Simulation summary

formula & symmetry & functional & volume [Å³/atom] \\
\hline
B2O2S & #8 & r2SCAN+rVV10 & 14.9 \\
BiRhRuO6 & Pc & r2SCAN+rVV10 & 11.5 \\
V4Co2BeB12 & Immm & r2SCAN meta-GGA & 7.6 \\
ordered Ta0.5Nb0.5C & #194 & r2SCAN meta-GGA & 11.1 \\